Computed values

[DFT-r2SCAN] monoclinic H1 Lu1 O1 Se1 (#11): volume = 15.9 Å³ per atom
[AM05] tetragonal intermetallic MgAu₅Al (#123), Cu-for-Au substitution (12-fold site), sublattice concentration 1/20: density of states within about 0.4 eV of the Fermi level = 0.297 states/eV per atom
[DFT-PBEsol] TaNb10 (C2/m), (100) surface, 16.2 Å film: surface energy = 2.53 J/m²
[mBEEF] TeAsCl (P63mc): mean electron mass = 0.23 electron masses
[HSE12] monoclinic tungsten aluminum oxide WAlO₄ (#12): computed band gap = 2.76 eV
[DFT-r2SCAN] SrCu2GeS4 (P3221), neutral S vacancy (site 1 of 2), 24-atom cell: mean outward shift of the defect site's first shell of neighbours = 0.145 Å, largest shift of a host atom = 0.492 Å
[BEEF-vdW] ferroelectric LN, As-for-Li substitution, sublattice concentration 1/8: largest spin moment on one atom = 0.454 μB
[DFT-r2SCAN] Rh2Sb (Pnma), (100) surface, 5.7 Å film: mean distance to the nearest neighbour = 2.582 Å, distance between the film's outermost nuclei = 4.188 Å, shortest distance between two atoms = 2.513 Å
[PET-OMat-S (machine-learned potential)] rhombohedral zirconium titanium manganese sulfide Zr₂TiMnS₆ (#146), neutral S vacancy defect (site 2 of 2), 30-atom simulation cell, with respect to the elemental phases: defect formation energy = 2.93 eV
[TM] LT-TiPtGe, Be-for-Pt substitution, sublattice concentration 1/8 (remark: doubtful: the moment doesn't fit the electron count, so bands are partly filled on this k-mesh): computed widest gap near the Fermi level = 0.565 eV, computed gap between filled and empty levels = 0.000 eV
[BEEF-vdW] MgPd2Ag (P4/mmm), Li substituting for Pd, 1 in 16 (remark: doubtful: the average over energy may be far from the value at the Fermi level itself, and can even change the other way): density of states within about 0.4 eV of the Fermi level = 0.291 states/eV per atom
[GAM] tetragonal intermetallic Ba₅Ga (#123) (remark: doubtful: it includes the strain energy of another functional's geometry): energy of formation = -0.02 eV per atom